{"formula": "Mg₅La₂Y", "sg": "C2/m, No. 12", "xc": "PBEsol", "DOS near E_F (about ±0.4 eV) [states/eV per atom]": 0.870}